We ran PET-OMat-S (machine-learned potential) on AlInMnNi (space group P4/mmm) (2 + 2 superlattice) and found that its cell volume per atom is 14.4 Å^3/atom.

When TaWMo2As2P2 (space group Pm, monoclinic) (superlattice with 1/1 periodicity) is calculated with r2SCAN, the DOS within ~0.4 eV of EF is 0.443 states/eV per atom.